DFT results

Calculations on a tantalum dopant on a hafnium site in hafnium indium carbide MAX phase in P6₃/mmc (x_Ta = 25%) with LDA yield a density of states within about 0.4 eV of the Fermi level of 0.313 states/eV per atom.

Calculations on Nb₂WGe₂ (niobium tungsten germanide) in P4/mbm with LDA yield a density of states within about 0.4 eV of the Fermi level of 0.615 states/eV per atom.

With HSE06, we obtain for a manganese dopant on a chromium site in ScCrO₄ (scandium chromium oxide) in I4₁/amd (on 1 of 6 sublattice sites) a density of states within about 0.4 eV of the Fermi level of 0.001 states/eV per atom, a net spin moment of the cell of 7 μB and a largest spin moment on one atom of 1.629 μB.

With MS1, we obtain for a vanadium dopant on a gold site in fluorite-type AuIn₂ (on 1 of 8 sublattice sites) a density of states within about 0.4 eV of the Fermi level of 0.443 states/eV per atom, a net spin moment of the cell of 0.004 μB and a largest spin moment on one atom of 0.004 μB.

With r2SCAN, we obtain for intermetallic La₂Ag₃CuAl₄ in C222 a density of states within about 0.4 eV of the Fermi level of 0.561 states/eV per atom.

With r2SCAN, we obtain for a neutral Ti vacancy (16-fold site) in Ti4V9 in R-3m (52-atom cell) a density of states within about 0.4 eV of the Fermi level of 1.438 states/eV per atom.

With r2SCAN, we obtain for Zr₂Ta₄Mo₂Si₃Ge in C2 a density of states within about 0.4 eV of the Fermi level of 0.637 states/eV per atom and an energy of mixing from ZrTa2MoSi2 and ZrTa2MoGe2 in the Fmm2 structure of 0.495 meV/atom.

Calculations on an iron dopant on a ruthenium site in Sr₂RuNbO₆ (strontium ruthenium niobium oxide) in Fm-3m (on 1 of 4 sublattice sites) with r2SCAN yield a density of states within about 0.4 eV of the Fermi level of 0.179 states/eV per atom, a spin polarisation near the Fermi level of -90.19 %, a net spin moment of the cell of 8 μB and a largest spin moment on one atom of 4.062 μB.

Calculations on Mg3Rh3Bi in R-3m with r2SCAN yield a density of states within about 0.4 eV of the Fermi level of 0.411 states/eV per atom.

With optB88-vdW, we obtain for intermetallic LaAu₂ZnGa in F222 (remark: doubtful: it relaxed to a cell whose proportions differ from the given one's by over 8%) a density of states within about 0.4 eV of the Fermi level of 0.585 states/eV per atom.

Calculations on palladium with r2SCAN+SOC yield a density of states within about 0.4 eV of the Fermi level of 1.741 states/eV per atom.

Calculations on In₅CN₄ in I4/m with LDA yield a density of states within about 0.4 eV of the Fermi level of 0.387 states/eV per atom.